DFT results

Al$_{4}$Rh$_{3}$Ru (space group Pmmm), $\mathrm{V_{Rh}}^{×}$ defect (site 2 of 2), 32-site supercell, all Δμ = 0 relative to the elemental phases | r2SCAN | formation enthalpy 2.7 eV